First-principles data

## TaNb2Al (P4/mmm), Mn substituting for Ta, 1 in 8
r2SCAN results
electronic DOS in a window of about ±0.4 eV centered on the Fermi energy: 0.690 states/eV per atom

## Fe2Si3 (P-3m1), neutral Si vacancy (6-fold site), 30-atom cell
mBEEF results
electronic DOS in a window of about ±0.4 eV centered on the Fermi energy: 0.535 states/eV per atom
DOS spin polarization near E_F: -3.48 %
max. atomic spin moment m_s: 1.305 μ_B

## Mn4NbZr (P-3m1)
TASK results
electronic DOS in a window of about ±0.4 eV centered on the Fermi energy: 0.596 states/eV per atom
DOS spin polarization near E_F: -16.21 %
max. atomic spin moment m_s: 3.673 μ_B

## YRuAl11 (P-1), neutral Al vacancy (next to 8 Al and 2 Ru), 26-atom cell
r2SCAN+SOC results
electronic DOS in a window of about ±0.4 eV centered on the Fermi energy: 0.370 states/eV per atom

## Au5Pd7 (C2/m)
GAM results
electronic DOS in a window of about ±0.4 eV centered on the Fermi energy: 1.199 states/eV per atom

## CuSrBaO3 (C2/c)
r2SCAN results
electronic DOS in a window of about ±0.4 eV centered on the Fermi energy: 0.133 states/eV per atom
mixing enthalpy with respect to Immm Ba2CuO3 and Immm Sr2CuO3: 25.71 meV/atom

## IrGe2 (C2/m)
PBEsol results
remark: doubtful
electronic DOS in a window of about ±0.4 eV centered on the Fermi energy: 0.344 states/eV per atom

## TaWS3Se (Pm), Te substituting for S (site 6 of 6), 1 in 12
r2SCAN results
remark: doubtful: the cells may differ in a second way, such as a distortion that only some of them made, so their differences needn't come from the stated change
electronic DOS in a window of about ±0.4 eV centered on the Fermi energy: 0.395 states/eV per atom